Compound; Space group; Case; Functional; Remark; Result
O4 Si1 Sn1; P21, #4; -; PBE; -; average volume per atom 18.7 A^3/atom
Al1 In5 N6; P3m1, #156; neutral In vacancy (V_In) (site 2 of 5), 36-atom cell, chemical potentials of the pure elements; LDA; doubtful: it includes the strain energy of another functional's geometry; ΔE_f 6.86 eV
In3 O6 Ti1; R3, #146; -; RPBE; doubtful: it includes the strain energy of another functional's geometry; mixing energy relative to In2O3 and Ti2O3 in the R-3c structure 22.65 meV/atom
Ge1 N8 Si4 Sn1; Pm, #6; neutral Ge antisite on the Si site (Ge_Si) (site 2 of 4), 28 atoms per supercell; HSE06@PBE; -; "theoretical maximum gap around the Fermi energy 3.976 eV; theoretical ε(lowest unoccupied) − ε(highest occupied) 3.976 eV"